Computed values

* WC in P-6m2, Cl hopping between interstitial positions, at the energy minimum Cl displaces one C atom and sits on its lattice site: PBEsol on rescaled r2SCAN geometries (remark: not checked against measurements; the small cell strains the interstitial, raising its energy; the small cell strains the saddle, raising its energy; a lower path may have been missed) migration energy for three-dimensional diffusion excluding zero-point energy 4.73 eV, Em for 3D diffusion (incl. r2SCAN ZPE) 4.72 eV
* Au in Fm-3m, N hopping between interstitial positions: r2SCAN+rVV10 on rescaled r2SCAN geometries (remark: the same calculation in r2SCAN missed its lab check on diffusivities) migration energy for three-dimensional diffusion excluding zero-point energy 0.68 eV, Em for 3D diffusion (incl. r2SCAN ZPE) 0.65 eV
* W in Pm-3n, He hopping between interstitial positions: r2SCAN+rVV10 on rescaled r2SCAN geometries (remark: not checked against measurements) migration energy for three-dimensional diffusion excluding zero-point energy 0.11 eV, Em for 3D diffusion (incl. r2SCAN ZPE) 0.10 eV
* ZrN in Fm-3m, He hopping between interstitial positions: RPBE on rescaled r2SCAN geometries (remark: not checked against measurements) migration energy for three-dimensional diffusion excluding zero-point energy 0.93 eV, Em for 3D diffusion (incl. r2SCAN ZPE) 0.92 eV
* Ru2Al3 in I4/mmm, Ar migration by the interstitial mechanism: RPBE on rescaled r2SCAN geometries (remark: not checked against measurements; the small cell strains the interstitial, raising its energy; the small cell strains the saddle, raising its energy; a lower path may have been missed) migration energy for three-dimensional diffusion excluding zero-point energy 1.70 eV, Em for 3D diffusion (incl. r2SCAN ZPE) 1.69 eV
* TiAlN₂ in I4₁/amd, B hopping between interstitial positions, the diffusing boron pushes a host nitrogen atom off its site and takes its place along the way: RPBE on rescaled r2SCAN geometries (remark: not checked against measurements) migration energy for three-dimensional diffusion excluding zero-point energy 0.96 eV, Em for 3D diffusion (incl. r2SCAN ZPE) 0.92 eV
* IrO₂ in P4₂/mnm, B hopping between interstitial positions: r2SCAN (remark: not checked against measurements) migration energy for three-dimensional diffusion excluding zero-point energy 3.00 eV, 3D migration energy barrier Em with zero-point correction 2.97 eV
* TaSi₂ in P6₂22, C hopping between interstitial positions: PBEsol on rescaled r2SCAN geometries (remark: not checked against measurements) migration energy for three-dimensional diffusion excluding zero-point energy 0.75 eV, Em for 3D diffusion (incl. r2SCAN ZPE) 0.71 eV
* Ni₃Si in Pm-3m, He hopping between interstitial positions: PBEsol on rescaled r2SCAN geometries (remark: not checked against measurements) migration energy for three-dimensional diffusion excluding zero-point energy 0.43 eV, Em for 3D diffusion (incl. r2SCAN ZPE) 0.41 eV
* Ta₄N₅ in I4/m, O hopping between interstitial positions: r2SCAN+rVV10 on rescaled r2SCAN geometries (remark: not checked against measurements) migration energy for three-dimensional diffusion excluding zero-point energy 2.61 eV, Em for 3D diffusion (incl. r2SCAN ZPE) 2.58 eV
* HfC in Fm-3m, B hopping between interstitial positions: RPBE on rescaled r2SCAN geometries (remark: not checked against measurements) migration energy for three-dimensional diffusion excluding zero-point energy 0.62 eV, Em for 3D diffusion (incl. r2SCAN ZPE) 0.62 eV
* VSi₂ in P6₂22, B hopping between interstitial positions: RPBE on rescaled r2SCAN geometries (remark: not checked against measurements; reaching this path from the most stable site may cost more) migration energy for three-dimensional diffusion excluding zero-point energy 2.17 eV, Em for 3D diffusion (incl. r2SCAN ZPE) 2.13 eV
* IrAl in Pm-3m, I migration by the interstitial mechanism: PBEsol on rescaled r2SCAN geometries (remark: not checked against measurements; the real crystal is probably full of vacancies, unlike this ideal one; the small cell strains the interstitial, raising its energy; the small cell strains the saddle, raising its energy) migration energy for three-dimensional diffusion excluding zero-point energy 1.19 eV, Em for 3D diffusion (incl. r2SCAN ZPE) 1.18 eV
* Ni in Fm-3m, Br hopping between interstitial positions, ferromagnetic state: PBEsol on rescaled RPBE geometries (remark: not checked against measurements; the small cell strains the interstitial, raising its energy; the small cell strains the saddle, raising its energy) migration energy for three-dimensional diffusion excluding zero-point energy 0.61 eV, Em for 3D diffusion (incl. RPBE ZPE) 0.60 eV
* TaN in P-62m, B migration by the interstitial mechanism, at rest B takes a site of N and pushes that atom out: RPBE on rescaled r2SCAN geometries (remark: not checked against measurements) migration energy for three-dimensional diffusion excluding zero-point energy 3.20 eV, Em for 3D diffusion (incl. r2SCAN ZPE) 3.17 eV
* Ta in P4₂/mnm, H hopping between interstitial positions: r2SCAN (remark: this method missed its lab check on activation energies) migration energy for three-dimensional diffusion excluding zero-point energy 0.52 eV, 3D migration energy barrier Em with zero-point correction 0.52 eV